DFT results

crystal  symmetry  system  method  energy relative to the unstrained cell [meV/atom]  mean in-plane stress, positive in tension [GPa]
Cd2SeTe  R3m  +3% biaxial strain in the (0001) plane, other dimensions held  r2SCAN+D4  17.38  2.812